Simulation summary

Compound	Case	Functional	Remark	Initial-state Bader charge of N (no core hole) [e]
amorphous Si3N4 with 4.3 NH2 and 4.3 NH per nm²	surface N atom (bonded to H and Si, and to O of the adsorbate; 0.6 Å below the adsorbate-free surface's top heavy atom) beside adsorbed atomic O, coverage 0.86 per nm²	r²SCAN on r²SCAN+rVV10 geometries	one small patch, and a learned potential made the glass; the surface is metastable, as it has a lower form; a bond of the surface opens	-0.99